Computed values

Within DFT-LDA, Pca2₁ ZrO2 with 12.5% La on cation sites, compensated by vacancies on 3.12% of O sites (on a (001) polar-phase template at +2% epitaxial strain, in its own energetically favored orientation, one Zr28La4O62 quasirandom configuration) (remark: not checked against measurements; the best-oriented polar phase is strongly distorted) is found to have a computed energy gap (counting any defect levels) of 3.6 eV. Nd-doped, O-deficient tetragonal HfO2 (P42/nmc) with Nd on 6.25% of cation sites and compensating vacancies on 1.56% of O sites (on a (111) polar-phase template at 0% epitaxial strain, in its own energetically favored orientation, one Hf30Nd2O63 quasirandom configuration) was studied in HSE06 on r2SCAN+rVV10 geometries (remark: not checked against measurements; the tetragonal cell is distorted, and is tetragonal only on average; 4f levels left out), where its computed energy gap (counting any defect levels) equals 5.9 eV. orthorhombic antipolar Hf0.5Zr0.5O2 (space group No. 61, Pbca) containing erbium on 6.25% of its cation sites and charge-balancing oxygen vacancies on 1.56% of its O sites (on a (001) polar-phase template at +2% epitaxial strain, in its own energetically favored orientation, one Hf15Zr15Er2O63 quasirandom configuration) was studied in DFT (PBEsol) (remark: not checked against measurements; 4f levels left out), where its computed energy gap (counting any defect levels) equals 3.5 eV. orthorhombic antipolar Hf0.5Zr0.5O2 (space group No. 61, Pbca) containing strontium on 3.12% of its cation sites and charge-balancing oxygen vacancies on 1.56% of its O sites (on a (001) polar-phase template at -2% epitaxial strain, in its own energetically favored orientation, one Zr16Hf15SrO63 quasirandom configuration) was studied in HSE06 on r2SCAN+rVV10 geometries (remark: not checked against measurements), where its computed energy gap (counting any defect levels) equals 5.6 eV. Pca2₁ ZrO2 with 6.25% Er on cation sites, compensated by vacancies on 1.56% of O sites ((001) layer under equibiaxial strain of -2%, one Zr30Er2O63 special quasi-random cell, domain-wall-free polarization reversal through the tetragonal phase) was studied in HSE06 on r2SCAN+rVV10 geometries (remark: 4f levels left out), where its computed energy gap (at the transition state) equals 5.2 eV. Pca2₁ HfO2 with 6.25% Ba on cation sites, compensated by vacancies on 3.12% of O sites ((111) layer under equibiaxial strain of +2%, one Hf30Ba2O62 special quasi-random cell, domain-wall-free switching through Pbcm with oxygen displaced across the cation layers) was studied in HSE06 on r2SCAN+rVV10 geometries, where its computed energy gap (at the transition state) equals 5.0 eV. Within HSE06 on r2SCAN+rVV10 geometries, wurtzite GaN with Li on 12.5% of the cation sites and Ta on 12.5% of the cation sites (stress-free, one quasi-random Ga36Li6Ta6N48 cell) (remark: this method missed its lab check) is found to have a computed energy gap (counting any defect levels) of 1.5 eV. polar orthorhombic (Pca21) HfO2 with Sc on 6.25% of the cation sites and compensating vacancies on 1.56% of the O sites ((111) film at +1% biaxial strain, one quasi-random Hf30Sc2O63 cell, uniform polarization reversal with oxygen crossing the cation planes, through Pbcm) was studied in HSE06 on r2SCAN+rVV10 geometries, where its computed energy gap (at the transition state) equals 5.0 eV. a parallel bilayer of GaSe-type InS on SnSe2 in AbC BccB stacking (sites lettered from the bottom, anions in capitals, strained to a common lattice) was studied in HSE06 on r2SCAN+rVV10 geometries (remark: not checked against measurements), where its computed energy gap equals 1.5 eV. layered hexagonal (held flat) AlN with Sr on 4.17% of the cation sites and Ge on 4.17% of the cation sites (stress-free, one quasi-random Al44Sr2Ge2N48 cell) was studied in HSE06 on r2SCAN+rVV10 geometries (remark: this method missed its lab check), where its computed energy gap (counting any defect levels) equals 3.7 eV. Within HSE06 on r2SCAN+rVV10 geometries, polar orthorhombic (Pca21) ZrO2 with Nd on 6.25% of the cation sites and compensating vacancies on 1.56% of the O sites ((111) film at 0% biaxial strain, one quasi-random Zr30Nd2O63 cell, uniform polarization reversal through the tetragonal structure) (remark: 4f levels left out) is found to have a computed energy gap (at the transition state) of 5.0 eV. Ca and Ti co-doped wurtzite AlN (16.7% and 16.7% of cation sites, respectively) ((0001) film with ε_xx = ε_yy = +2% in the film plane, one Al32Ca8Ti8N48 SQS supercell, all dipoles reversed together via the layered hexagonal structure) was studied in HSE06 on r2SCAN+rVV10 geometries, where its computed energy gap (at the transition state) equals 1.5 eV. Within DFT (PBEsol), perovskite-type BaTiO3 in which lanthanum replaces 1 of the barium atoms and aluminum replaces 1 of the titanium atoms in 8 formula units (single stress-free SQS cell, R3m) (remark: not checked against measurements) is found to have a computed energy gap of 2.1 eV. Within r2SCAN+rVV10, (Al, P) co-doped monoclinic HfO2 (P21/c) with 3.12% Al and 3.12% P on the cation sites (fully relaxed, single Hf30AlPO64 SQS) (remark: not checked against measurements) is found to have a computed energy gap (counting any defect levels) of 4.6 eV. Within PBEsol with spin-orbit coupling, an α-In2Se3-type Ga2SSe2 monolayer ordered Se-Ga-S-Ga-Se upward (relaxed from a polar starting structure with the fourfold-coordinated metal at the bottom and the sixfold-coordinated one on top) (remark: not checked against measurements) is found to have a computed energy gap of 1.2 eV. Within HSE06 on r2SCAN+rVV10 geometries, polar Pca2₁ Hf0.5Zr0.5O2 with cation-site fractions of 12.5% Y and 6.25% W (zero stress, single Hf13Zr13Y4W2O64 SQS, lowest-energy unconstrained switching path found, 32 f.u. reversed) is found to have a computed energy gap (at the transition state) of 4.1 eV. Within HSE06 on r2SCAN+rVV10 geometries, perovskite-type BaTiO3 in which strontium replaces 2 of the barium atoms and zirconium replaces 2 of the titanium atoms in 8 formula units (one quasirandom arrangement, vanishing stress tensor, sp. gr. Cm) (remark: not checked against measurements) is found to have a computed energy gap of 4.0 eV. Within hybrid DFT (HSE06), polar orthorhombic (space group No. 29) ZrO2 with Sr on 3.12% of cation sites, compensating V_O on 1.56% and uncompensated V_O on 3.12% of O sites (fully relaxed, single Zr31SrO61 SQS) (remark: not checked against measurements) is found to have a computed energy gap (counting any defect levels) of 2.2 eV. Within HSE06 on r2SCAN+rVV10 geometries, Sr4Ti3O10 in the Ruddlesden-Popper structure with 2 substitutional Ca on the Sr sublattice per 2-formula-unit cell (lowest arrangement found, stress-free, space group Pc) (remark: not checked against measurements; the Ruddlesden-Popper cell can't hold tilts that may lower it) is found to have a computed energy gap of 3.4 eV. Li and Ga co-doped wurtzite ZnO (25% and 25% of cation sites, respectively) (fully relaxed, single Zn24Li12Ga12O48 SQS) was studied in HSE06 on r2SCAN+rVV10 geometries (remark: this method missed its lab check), where its computed energy gap (counting any defect levels) equals 2.2 eV. Within DFT-LDA, Dy/Ta co-substituted anatase TiO2 with 1 Dy and 1 Ta on the Ti sublattice per 16 f.u. (minimum-energy configuration among those examined, symmetry P1, at zero applied stress) (remark: not checked against measurements; 4f levels left out) is found to have a computed energy gap of 2.1 eV. Pca2₁ ZrO2 with 6.25% Ga on cation sites, compensated by vacancies on 1.56% of O sites (on a (111) polar-phase template at +1% epitaxial strain, in its own energetically favored orientation, one Zr30Ga2O63 quasirandom configuration) was studied in DFT (PBEsol) (remark: not checked against measurements), where its computed energy gap (counting any defect levels) equals 3.5 eV. Within DFT (PBEsol), antipolar orthorhombic (Pbca) HfO2 with La on 12.5% of the cation sites and compensating vacancies on 3.12% of the O sites, with the dopants clustered on neighbouring sites (variable-cell relaxation to zero stress, Hf28La4O62 supercell) (remark: not checked against measurements) is found to have a computed energy gap (counting any defect levels) of 3.8 eV. Within HSE06 on r2SCAN+rVV10 geometries, Y/W co-doped tetragonal HfO2 (P42/nmc) with 12.5% Y and 6.25% W on the cation sites (fully relaxed, single Hf26Y4W2O64 SQS) (remark: not checked against measurements; the tetragonal cell is distorted, and is tetragonal only on average) is found to have a computed energy gap (counting any defect levels) of 4.5 eV.